Computed values

[HSE06 on r2SCAN geometries] InGaZnO4 in the amorphous state, Zn atom (bonded to 4 O; 3.88 Å from the defect) at interstitial H (charge -1; as a hydroxyl; nearest metals Zn at 2.3 Å, Ga at 2.3 Å, In at 2.6 Å, Ga at 2.7 Å and Ga at 3.2 Å) (remark: such values missed their lab check; a learned potential made the glass; it may ionize in a larger cell; metals trap two of the electrons, and in HSE06 such forms are almost never as stable as charge +1; includes a lasting rearrangement of the glass): ⁶⁷Zn quadrupolar coupling constant C_Q = 44.1 MHz